First-principles data

1. Mg₄W₃Mo₃O₁₆ in P3m1: r2SCAN meta-GGA bulk modulus B 183 GPa
2. In₃BrCl₃(210) surface in Pm3̄m: r2SCAN+rVV10 (remark: perhaps lowered by a distortion) surface energy σ 0.06 J m⁻²
3. PtTiO4 in I41md: r2SCAN meta-GGA magnetic moment per atom 0.00 Bohr magnetons per atom
4. K₃SrSi₈ in P6/mmm: r2SCAN meta-GGA 633 nm reflectivity contrast between light polarizations 42 points, a* minus b* in the CIE L*a*b* colour space 52
5. magnesium telluride in P6₃/mmc, temperature: 900, bands: hse06, carriers: electrons, doping: 19: strained cells' stresses (r2SCAN+rVV10) input longitudinal modulus for the AMSET calculation 91 GPa
6. vanadium(III) oxyhydroxide(0001) surface in R3m: r2SCAN+rVV10 (remark: may be polar) surface energy σ 0.63 J m⁻²
7. Na₂BiSbS₄ in P2₁/m: r2SCAN meta-GGA shear modulus μ 25 GPa, Young's modulus E 61 GPa
8. Ag2MgGeS4 in I-42m, (001) surface: r2SCAN meta-GGA surface energy σ 0.37 J m⁻²
9. PbGe2I6 in R-3, carriers: holes: HSE06 with spin-orbit coupling where it matters, at 300 K m*_DOS,h (HSE06) 1.48 m_0
10. In₂SiTe in I4̄2d: r2SCAN+rVV10 magnetic moment per atom 0.00 Bohr magnetons per atom
11. NbVO₅ in P4/n: r2SCAN+U bulk modulus B 42 GPa
12. Rb₂Mo₃O₉(SeO₃) in R3m: r2SCAN meta-GGA calculated density 4.39 g/cm3, energy above the lowest-energy combination of other phases 142 meV/atom, cohesive energy per atom 4.90 eV/atom
13. ordered Ga₀.₇₅Al₀.₂₅P in I4̄2m: HSE06 hybrid DFT computed direct band gap 2.30 eV
14. BiMnSnO₅ in Pbam: r2SCAN+U maximum atomic magnetic moment μ_max 3.35 μ_B, net magnetization 0.00 T, energy change from FM to the most stable non-FM ordering -22 meV per magnetic atom
15. germanium oxide in P3̄1m: HSE06 hybrid DFT enthalpy of formation -1.57 eV/atom [observed: GeO2 (phase not stated): formation enthalpy -580 kJ/mol (298 K)]
16. Si₁₆BC₁₄N(100) surface in Pmm2: r2SCAN meta-GGA surface energy σ 3.16 J m⁻²
17. NaAl₄Mo₃Re₄O₂₇ in Pmc2₁: r2SCAN meta-GGA magnetic moment per atom 0.00 Bohr magnetons per atom
18. SrPbLa₂Ni₂Ru₂O₁₂ in P1: r2SCAN meta-GGA enthalpy of formation -2.10 eV/atom
19. Hf₂Ti₃NbN₆(131) surface in C2/m: r2SCAN meta-GGA surface energy σ 1.48 J m⁻²
20. Ag₂NiO₃ in C2/m: r2SCAN+U enthalpy of formation -0.54 eV/atom
21. In₂Ti₅O₁₂ in C2/m: r2SCAN meta-GGA computed direct band gap 2.22 eV
22. ZnBiSb in P4₁2₁2, temperature: 600, bands: hse06, carriers: electrons, doping: 19: perturbation theory (r2SCAN) high-frequency dielectric constant ε∞ used in the AMSET calculation 15.8
23. Ag₂BeSiO₄ in C222₁: HSE06 hybrid DFT smallest HSE06 direct gap between the first and second conduction bands near the band edge 3.31 eV
24. Mg₂Ti₃O₈ in P1: PBE0 (remark: without LO-TO splitting) highest phonon wavenumber at q = 0 (without LO–TO splitting) 840 cm-1